Relaxed structures from a DFT study of a free-standing 1.14 nm thick (001) film of TaP (I41md); 8 atomic layers, unlike faces with the top one Ta-terminated, with 9 N atoms/nm² adsorbed in an ordered layer on the top face

They can include metastable forms, forms that only their symmetry keeps from distorting, and reference structures, such as a clean host or a free molecule. Many lattices were held, and may come from another functional.

A film (1 N, 4 P and 4 Ta atoms), relaxed in PBEsol:
9
Lattice="3.3248 0 0 0 3.3248 0 0 0 24.5" pbc="T T F"
P 1.764 3.3 7.506
Ta 0.101 1.638 8.432
P 0.102 3.3 10.327
Ta 1.765 1.638 11.279
P 0.104 1.638 13.148
Ta 1.767 3.3 14.08
P 1.778 1.638 15.936
Ta 0.116 3.302 17.117
N 0.119 1.639 18.158

A film (1 N, 4 P and 4 Ta atoms), relaxed in PBEsol:
9
Lattice="3.3248 0 0 0 3.3248 0 0 0 24.5" pbc="T T F"
P 1.678 0.036 7.513
Ta 0.015 1.699 8.441
P 0.015 0.036 10.335
Ta 1.678 1.699 11.281
P 0.015 1.699 13.16
Ta 1.678 0.036 14.1
P 1.678 1.699 15.928
Ta 0.015 0.036 17.053
N 1.678 0.036 18.084

A film (1 N, 4 P and 4 Ta atoms), relaxed in r2SCAN:
9
Lattice="3.3248 0 0 0 3.3248 0 0 0 24.5" pbc="T T F"
P 1.678 0.036 7.425
Ta 0.015 1.699 8.385
P 0.015 0.036 10.296
Ta 1.678 1.699 11.265
P 0.015 1.699 13.159
Ta 1.678 0.036 14.123
P 1.678 1.699 15.958
Ta 0.015 0.036 17.127
N 1.678 0.036 18.157
